First-principles data

r2SCAN on r2SCAN+rVV10 geometries gives a C atom (bonded to 2 H, C and Al; one of 3 alike) of intact adsorbed AlEt3 on a-SiO2 with OH coverage of 4.1 nm⁻² (coverage 0.69 × 10¹⁴ cm⁻²) (remark: one small patch, and a learned potential made the glass; the surface is metastable, as it has a lower form; at best metastable, as a reacted form is lower) a Bader charge on C in the ground state of -0.63 e, a Bader charge on C in the core-hole state, including the charge of the hole of -1.31 e, a number of electrons gained by the adsorbate on core-hole formation from Bader analysis, which overestimates the charge transfer of 0.07 and a difference between the highest and lowest initial-state C 1s shifts of like atoms of 0.55 eV.
r2SCAN on r2SCAN+rVV10 geometries predicts that a C atom (bonded to H and 2 C; one of 5 alike) of intact adsorbed aniline on amorphous HfO2 bearing 6.7 fluorine atoms per square nanometer (coverage 0.84 × 10¹⁴ cm⁻²) (remark: one small patch, and a learned potential made the glass; the surface is metastable, as it has a lower form) has a Bader charge on C in the ground state of -0.04 e, a Bader charge on C in the core-hole state, including the charge of the hole of -1.23 e, a number of electrons gained by the adsorbate on core-hole formation from Bader analysis, which overestimates the charge transfer of 0.10 and a difference between the highest and lowest initial-state C 1s shifts of like atoms of 0.29 eV.
r2SCAN on r2SCAN+rVV10 geometries gives a C atom (bonded to 3 H and In, and to Al of the surface) of intact adsorbed InMe3 on amorphous Al2O3 bearing 7.2 fluorine atoms per square nanometer (coverage 0.90 × 10¹⁴ cm⁻²) (remark: one small patch, and a learned potential made the glass; the surface is metastable, as it has a lower form; at best metastable, as a reacted form is lower; a bond of the surface opens) a Bader charge on C in the ground state of -0.72 e, a Bader charge on C in the core-hole state, including the charge of the hole of -1.38 e and a number of electrons gained by the adsorbate on core-hole formation from Bader analysis, which overestimates the charge transfer of 0.14.
r2SCAN on r2SCAN+rVV10 geometries predicts that a C atom (in C3H5O2; bonded to 2 O and C) of reacted EtCOOH (split into C3H5O2 (on Ti) and H (on Ti)) on TiN(100) (clean surface) (coverage 0.86 × 10¹⁴ cm⁻²) (remark: other products may be lower) has a Bader charge on C in the ground state of 1.64 e, a Bader charge on C in the core-hole state, including the charge of the hole of 0.39 e and a number of electrons gained by the adsorbate on core-hole formation from Bader analysis, which overestimates the charge transfer of 0.92.
r2SCAN on r2SCAN+rVV10 geometries predicts that a C atom (in C2H6Al; bonded to 3 H and Al, and to Mo of the surface) of the adsorbed product of the step AlMe3 → AlMe2* + Me* on clean Mo(110) surface (coverage 0.89 × 10¹⁴ cm⁻²) (remark: the product may have lower forms) has a Bader charge on C in the ground state of -0.65 e, a Bader charge on C in the core-hole state, including the charge of the hole of -1.37 e and a number of electrons gained by the adsorbate on core-hole formation from Bader analysis, which overestimates the charge transfer of 0.66.
r2SCAN on r2SCAN+rVV10 geometries predicts that a C atom (in C5O5W; bonded to O and W, and to 3 Ru of the surface; one of 2 alike) of reacted W(CO)6 (split into C5O5W (on Ru) and CO (on Ru)) on O-precovered Ru(0001) (0.25 ML, hcp sites, 2×2) (coverage 0.99 × 10¹⁴ cm⁻²) (remark: other products may be lower) has a Bader charge on C in the ground state of 0.45 e, a Bader charge on C in the core-hole state, including the charge of the hole of -0.23 e and a number of electrons gained by the adsorbate on core-hole formation from Bader analysis, which overestimates the charge transfer of 1.08.